GaCr2TiC2 [P6_3/mmc, no. 194] | r2SCAN meta-GGA | volumetric mass density: 5.99 g cm⁻³ | formation energy ΔEcp relative to the most competing phases: -40 meV per atom | crystal binding energy relative to isolated atoms: 5.39 eV/atom | D(EF): 0.19 per eV per atom
Bi3Ag5Sr [P1, no. 1] | r2SCAN meta-GGA | volumetric mass density: 8.89 g cm⁻³ | formation energy ΔEcp relative to the most competing phases: 33 meV per atom | crystal binding energy relative to isolated atoms: 2.76 eV/atom | D(EF): 0.19 per eV per atom
Ga2MgO2 [P-3m1, no. 164] | r2SCAN meta-GGA | volumetric mass density: 5.33 g cm⁻³ | formation energy ΔEcp relative to the most competing phases: 147 meV per atom | crystal binding energy relative to isolated atoms: 4.38 eV/atom | D(EF): 0.09 per eV per atom
Sn4As2Se [R-3m] | r2SCAN+rVV10 | volumetric mass density: 6.50 g cm⁻³ | formation energy ΔEcp relative to the most competing phases: 29 meV per atom | crystal binding energy relative to isolated atoms: 3.41 eV/atom | D(EF): 0.21 per eV per atom
ZrMgSe3 [P2_1/m, no. 11] | r2SCAN+rVV10 | volumetric mass density: 4.91 g cm⁻³
NaC2O2 [P2_1/c, no. 14] | r2SCAN meta-GGA | volumetric mass density: 2.17 g cm⁻³ | formation energy ΔEcp relative to the most competing phases: 265 meV per atom | crystal binding energy relative to isolated atoms: 5.47 eV/atom
RuV2O6 [Pc] | r2SCAN+U | volumetric mass density: 5.49 g cm⁻³ | formation energy ΔEcp relative to the most competing phases: 18 meV per atom
GaSc3O4 [R3, no. 146] | r2SCAN meta-GGA | volumetric mass density: 4.35 g cm⁻³ | formation energy ΔEcp relative to the most competing phases: 90 meV per atom | crystal binding energy relative to isolated atoms: 6.50 eV/atom | D(EF): 0.09 per eV per atom
Al2Si [Cmcm, no. 63] | r2SCAN meta-GGA | volumetric mass density: 2.58 g cm⁻³ | formation energy ΔEcp relative to the most competing phases: 29 meV per atom | crystal binding energy relative to isolated atoms: 3.92 eV/atom | D(EF): 0.24 per eV per atom
Au2SrBaAs2 [Pmma, no. 51] | r2SCAN+rVV10 | volumetric mass density: 8.27 g cm⁻³ | formation energy ΔEcp relative to the most competing phases: 9 meV per atom | crystal binding energy relative to isolated atoms: 4.04 eV/atom | D(EF): 0.03 per eV per atom
FrAcPo2 [R-3m] | r2SCAN+rVV10 | volumetric mass density: 7.32 g cm⁻³ | formation energy ΔEcp relative to the most competing phases: -96 meV per atom
HfCoYN3 [C2/m, no. 12] | r2SCAN meta-GGA | volumetric mass density: 8.58 g cm⁻³ | crystal binding energy relative to isolated atoms: 6.14 eV/atom
Cs3Cu5Mg3F24 [Cm] | r2SCAN+U | volumetric mass density: 3.96 g cm⁻³ | formation energy ΔEcp relative to the most competing phases: -4 meV per atom
La5Sb4P [P6_3/mmc, no. 194] | r2SCAN+rVV10 | volumetric mass density: 6.00 g cm⁻³ | formation energy ΔEcp relative to the most competing phases: 83 meV per atom | crystal binding energy relative to isolated atoms: 5.08 eV/atom | D(EF): 0.05 per eV per atom
Si2Bi2Se [P3, no. 143] | r2SCAN+rVV10 | volumetric mass density: 6.66 g cm⁻³ | formation energy ΔEcp relative to the most competing phases: 69 meV per atom | crystal binding energy relative to isolated atoms: 3.58 eV/atom | D(EF): 0.21 per eV per atom
Ti2PtTe4 [Cm, no. 8] | r2SCAN+rVV10 | volumetric mass density: 7.52 g cm⁻³ | formation energy ΔEcp relative to the most competing phases: 128 meV per atom | crystal binding energy relative to isolated atoms: 4.38 eV/atom | D(EF): 0.37 per eV per atom